Simulation summary

- Ge5Si10C (P3m1): SCAN (remark: doubtful: it includes the strain energy of another functional's geometry) formation energy 0.2 eV per atom
- Co4Hf2Si3Ge (Amm2): PBEsol formation energy -0.7 eV per atom